Simulation summary

| compound | symmetry | functional | average volume per atom [A^3/atom] |
|---|---|---|---|
| Mg2Co2Ga | P4/mbm | r2SCAN meta-GGA | 15.1 |
| Li2TlAg3Br6 | C2/m | r2SCAN+rVV10 | 25.5 |
| Li$_3$Tl$_2$ | No. 166 | r2SCAN meta-GGA | 19.6 |
| GePd$_8$Sn$_2$ | No. 71 | r2SCAN meta-GGA | 16.2 |
| AlAu$_2$MgZn | No. 156 | r2SCAN meta-GGA | 18.0 |
| Au$_3$La$_8$NRh$_3$ | No. 166 | r2SCAN meta-GGA | 28.6 |
| Ti5WGa4 | P4/mmm | r2SCAN meta-GGA | 15.7 |
| Cu$_2$Mn$_3$NiO$_{24}$P$_6$ | No. 1 | r2SCAN+U | 11.4 |
| La$_2$Pd$_4$Sn$_3$ | No. 64 | r2SCAN meta-GGA | 21.8 |
| B$_8$Ca$_2$O$_{15}$ | No. 2 | r2SCAN meta-GGA | 10.6 |
| AgCuF$_8$Ni$_2$ | No. 65 | r2SCAN+U | 12.0 |
| CuAu6Ga | I4/mmm | r2SCAN meta-GGA | 16.5 |